1. Al2InGaP3As (Cm), Cd substituting for Al (next to 2 As and 2 P), 1 in 12: DFT (LDA) (remark: doubtful: it includes the strain energy of another functional's geometry) substitutional energy 1.98 eV
2. yttrium niobium selenide YNbSe4 (P2/m), tungsten on the niobium site, site fraction 1/4: PET-MAD-S 1.6 (machine-learned potential) (remark: doubtful: it includes the strain energy of another functional's geometry) substitutional energy 2.18 eV
3. rubidium silver fluoride RbAgF3 (I4/mcm), cesium on the rubidium site, site fraction 1/6: PET-OMat-S (machine-learned potential) substitutional energy -0.03 eV
4. magnesium aluminum oxide Mg3Al2O6 (R3m), gallium on the magnesium site (site 2 of 3), site fraction 1/12: DFT (PBEsol) substitutional energy 3.13 eV
5. HfTiC (Cmmm), Zr substituting for Ti, 1 in 8: DFT (PBEsol) substitutional energy 0.41 eV
6. aluminum sulfide Al3S4 (I4_1/amd), lead on the aluminum site (6-fold site), site fraction 1/12: DFT (PBEsol) substitutional energy 1.68 eV
7. GaAl2PAs2 (P3m1), silicon on the arsenic site (next to 4 Al), site fraction 1/8: DFT (PBEsol) substitutional energy 1.99 eV
8. ordered W0.5Mo0.5Se0.75Te1.25 (Pm), bismuth on the tellurium site (site 3 of 5), site fraction 1/10: r2SCAN+D3(BJ) substitutional energy 1.23 eV
9. Hf2Zr2CN3 (R3m), B substituting for N (next to 6 Zr), 1 in 12: SevenNet-0 (machine-learned potential) substitutional energy 1.97 eV
10. CaCu5 intermetallic (P6/mmm), zirconium on the calcium site, site fraction 1/6: PET-MAD-S 1.6 (machine-learned potential) substitutional energy 0.50 eV
11. lithium copper phosphide Li2CuP (P6_3/mmc), magnesium on the lithium site, site fraction 1/16: PET-OMAD-S (machine-learned potential) substitutional energy 0.51 eV
12. cubic K2Sn2O3, indium on the tin site, site fraction 1/8: SevenNet-l3i5 (machine-learned potential) substitutional energy 0.39 eV
13. LiHg3 intermetallic (P6_3/mmc), indium on the lithium site, +1.2% (0001) epitaxial strain, dopant fraction 1/6: optB88-vdW (remark: doubtful: it includes the strain energy of another functional's geometry) substitutional energy 1.19 eV
14. WC-type niobium mononitride, zirconium on the niobium site, site fraction 1/18: DFT (PBEsol) substitutional energy -0.26 eV
15. GaS (gallium(II) sulfide), tellurium on the sulfur site in a sheet, site fraction 1/18: DFT (PBE) substitutional energy 0.78 eV
16. YIr2Si2 (I4/mmm), Ge substituting for Si, 1 in 10: DFT (LDA) substitutional energy 0.82 eV